Simulation summary

rev-vdW-DF2 predicts that MgSn7O8 [Amm2] has a lattice parameter along the a axis of 7.725 Å, a b of 7.636 Å, a unit cell dimension c of 9.632 Å, a ρ_calc of 5.747 g/cm^3, a mean nearest-neighbor separation of 2.162 Å and an average interlayer spacing of 4.816 Å.

PBEsol+SOC predicts that Re at the Ru position in RuNa4H6 [R-3c] (site fraction 1/4) (remark: doubtful) has a cell spin magnetic moment of 0.476 Bohr magnetons, a largest single-site spin moment (m_max) of 0.370 Bohr magnetons and a magnitude of the largest atomic orbital magnetic moment of 0.502 Bohr magnetons.

r2SCAN gives the (010) surface of Li2UTe3 [C2/m] (12.7 Å film) an E_vac − E_CBM of 4.47 eV.

r2SCAN predicts that ordered CsAuI2.5Br0.5 [Fmm2] has a ΔH_mix relative to CsAuBr3 (I4/mmm) and CsAuI3 (I4/mmm) of 1.464 meV per atom.

r2SCAN predicts that the neutral Ga vacancy (site 1 of 2) in ordered In0.5Ga1.5NAs [Cmm2] (supercell size: 32 atoms) (remark: doubtful: the result may have an error that comes from the set-up or the analysis) has a mean radial displacement of the defect's first coordination shell (positive outward) of 0.411 Å.

HISS+SOC gives Mo at the vanadium position (site 1 of 2) in ordered Hf0.5Ti2.5VN2 [Pm] (dopant: Mo, 16.7%) a D(E) averaged from about 0.4 eV below to about 0.4 eV above EF of 0.317 states/eV per atom.

r2SCAN predicts that the neutral Ir vacancy (site 3 of 3) in Ir5CrMo2 [Amm2] (supercell size: 32 atoms) has a mean radial displacement of the defect's first coordination shell (positive outward) of -0.024 Å and a maximum host-atom displacement of 0.068 Å.

BEEF-vdW predicts that Ru2B3 [P63/mmc] has a D(E) averaged from about 0.4 eV below to about 0.4 eV above EF of 0.223 states/eV per atom.